Computed values

formula  symmetry  case  method  result  observed
HgCl2  P3m1  on the lattice of HgBr2  DD-r²SCANH  calculated band gap 4.54 eV  unstrained HgCl2 (Pnma): band gap = 4.4 eV
Al3Cu  #59  -  r²SCAN  electron-phonon coupling constant λ 0.321; electrons' mean free path at 300 K 20.98 nm  -
GaInAu2S4  #82  -  SCAN  calculated band gap 0.00 eV  -
orthorhombic lanthanum gallate  #62  biaxially strained by -1.5% in the (001) plane  PBEsol  energy relative to the unstrained cell 4.359 meV/atom; mean in-plane stress, positive in tension -4.058 GPa  -
AlSc3O  #47  -  r²SCAN  density 3.446 g/cm³; mean distance to the nearest neighbour 2.365 Å; lattice constant a 3.276 Å; lattice constant b 4.248 Å; lattice constant c 6.159 Å; mean distance from the Al site to its 12 nearest neighbours 3.121 Å  -
NbHfCSb  #186  -  BEEF-vdW  density of states within about 0.2 eV of the Fermi level 0.338 states/eV per atom  -
NiMg  #123  -  r²SCAN+SOC  density of states within about 0.2 eV of the Fermi level 0.415 states/eV per atom  -
ZnRh2Ir  #65  -  HSE06  density of states within about 0.2 eV of the Fermi level 0.538 states/eV per atom; mean Fermi velocity 6.409 10⁵ m/s  -